Simulation summary

Within r²SCAN+rVV10, a short-circuited Rh(111)/Hf0.5Zr0.5O2(111)/Rh(111) capacitor with the film in the ferroelectric Pca2_1 phase (6 cation planes thick, ordered alloy, fcc Rh strained to fit the film, abrupt single-domain model, polarization counted from cubic fluorite, polarized from bottom to top, with one O vacancy just above cation plane 5 from the bottom (by its place in the cubic fluorite), on a site that is threefold in the bulk, one per 45 Å², neutral cell, planes counted from the interface that the polarization points away from) (remark: not checked against measurements; the defect is spread over several sites) is found to have a band shift due to the defect at cation plane 1, relative to EF of -0.13 eV, a band shift due to the defect at cation plane 2, relative to EF of -0.26 eV, a band shift due to the defect at cation plane 3, relative to EF of -0.40 eV, a band shift due to the defect at cation plane 4, relative to EF of -0.55 eV, a band shift due to the defect at cation plane 5, relative to EF of -0.72 eV and a band shift due to the defect at cation plane 6, relative to EF of 0.00 eV.